DFT results

RPBE on r2SCAN geometries run on initially clean buckled-dimer Si(100)-p(2×2) with 10.2 Cl atoms added per nm², one impact of a neutral 25 eV Kr atom, incident along the normal, aimed at a point 0.1 Å from the highest Si atom, on a line that passes 1.85 Å from Cl 1.0 Å above the top and 0.10 Å from Si at the top, slab at 0 K (remark: not checked against measurements; a longer run might end differently; one trajectory, not a mean) finished: residual energy change ΔE (relaxed slab and departed species at rest minus unperturbed slab and free projectile) = 3.17 eV